Calculated properties

Calculations on TlCr3S5 in C2/m with DFT (r2SCAN) yield a T_ord (mean field) of 247 K, a paramagnetic Curie–Weiss temperature of 4.8 K and a magnon bandwidth W of 65 meV. In experiments on TlCr3S5 (phase not stated), the Curie-Weiss temperature is -259 K (powder, magnetic susceptibility).
With DFT (r2SCAN), we obtain for Ni15Ti4O24 in P-3m1 a T_ord (mean field) of 394 K.
Calculations on NH4MnCl3 in P21/c with DFT (r2SCAN) yield a T_ord (mean field) of 140 K and a paramagnetic Curie–Weiss temperature of -147 K.
Calculations on Hg2TcF5 in C2/m with DFT (r2SCAN) yield a T_ord (mean field) of 147 K and a paramagnetic Curie–Weiss temperature of 146 K.
With DFT (r2SCAN), we obtain for Zr6MnGe2 in P-62m a T_ord (mean field) of 451 K, a paramagnetic Curie–Weiss temperature of 451 K, a magnon bandwidth W of 168 meV, a spin-wave stiffness of 572 meV Å² and a micromagnetic exchange constant of 2.9 pJ/m.
Calculations on SnVTe4 in C2/m with DFT (r2SCAN) yield a T_ord (mean field) of 267 K, a paramagnetic Curie–Weiss temperature of -127 K, a magnon bandwidth W of 97 meV and a speed of the fastest magnons of 76 km/s.
Calculations on orthorhombic calcium ferrate(IV) with DFT (r2SCAN) yield a T_ord (mean field) of 598 K and a paramagnetic Curie–Weiss temperature of 592 K.
With DFT (r2SCAN), we obtain for Sr4Ru2O9 in P321 (remark: With all its spins parallel, the crystal lies 169 meV per spin above this order in r2SCAN, which is far more than in the model. So its spins don't follow the model, and none of these values can be relied on) a T_ord (mean field) of 111 K, a paramagnetic Curie–Weiss temperature of -143 K and a speed of the fastest magnons of 8.3 km/s.
Calculations on Li4Mn3O7 in P-1 with DFT (r2SCAN) yield a T_ord (mean field) of 241 K and a paramagnetic Curie–Weiss temperature of -171 K.
Calculations on CoIn2 in P-1 with DFT (r2SCAN) yield a T_ord (mean field) of 696 K.
Calculations on AlVO3 in P21/m with DFT (r2SCAN) yield a T_ord (mean field) of 224 K and a paramagnetic Curie–Weiss temperature of -250 K.
With DFT (r2SCAN), we obtain for Mg14NiCoO16 in P4/mmm a T_ord (mean field) of 232 K, a magnon bandwidth W of 66 meV and a magnon velocity (minimum) of 5.2 km/s.
Calculations on SrBiMn2O6 in I4mm with DFT (r2SCAN) yield a T_ord (mean field) of 506 K, a paramagnetic Curie–Weiss temperature of 506 K, a magnon bandwidth W of 123 meV, a spin-wave stiffness of 384 meV Å² and a micromagnetic exchange constant of 9.2 pJ/m.
With r²SCAN+U, we obtain for Tl2VF5 in C2/c a T_ord (mean field) of 15 K.
With DFT (r2SCAN), we obtain for ScTiGe in I4/mmm a T_ord (mean field) of 429 K, a paramagnetic Curie–Weiss temperature of 424 K, a spin-wave stiffness of 302 meV Å² and a micromagnetic exchange constant of 3.5 pJ/m.
Calculations on Ti6Nb2Mo in P-3m1 with DFT (r2SCAN) yield a T_ord (mean field) of 595 K and a paramagnetic Curie–Weiss temperature of 456 K.
With DFT (r2SCAN), we obtain for Mn5VO8 in C2/m a T_ord (mean field) of 173 K and a paramagnetic Curie–Weiss temperature of -299 K.
With DFT (r2SCAN), we obtain for CuMn2O6 in P-31m a T_ord (mean field) of 585 K, a paramagnetic Curie–Weiss temperature of 585 K, a spin-wave stiffness of 994 meV Å² and a micromagnetic exchange constant of 14 pJ/m.
Calculations on SnV(PO4)2 in P21/m with r²SCAN+U yield a T_ord (mean field) of 12 K.
Calculations on Fe2TiSn in P4/mmm with DFT (r2SCAN) yield a T_ord (mean field) of 1070 K, a paramagnetic Curie–Weiss temperature of 1070 K, a spin-wave stiffness of 580 meV Å² and a micromagnetic exchange constant of 16 pJ/m.
With DFT (r2SCAN), we obtain for LaNiO3 in I4/mcm a T_ord (mean field) of 781 K and a paramagnetic Curie–Weiss temperature of 775 K. Experiment gives LaNiO3 (R-3c) a Curie-Weiss temperature of -5 K (fit with temperature-independent susceptibility).
With DFT (r2SCAN), we obtain for Sc3FeGa3Sn2 in P-62m (remark: The state that began with all its spins parallel has lost its moments, and lies 38 meV per spin above this order in r2SCAN, which is far less than parallel spins do in the model. So its spins don't follow the model, and none of these values can be relied on) a T_ord (mean field) of 478 K.
With DFT (r2SCAN), we obtain for V5As4 in I4/m a T_ord (mean field) of 80 K, a paramagnetic Curie–Weiss temperature of -5.8 K and a magnon bandwidth W of 185 meV.
With DFT (r2SCAN), we obtain for CsLuMnO3 in Cmcm a T_ord (mean field) of 204 K, a paramagnetic Curie–Weiss temperature of -221 K, a magnon bandwidth W of 22 meV and a speed of the fastest magnons of 12 km/s.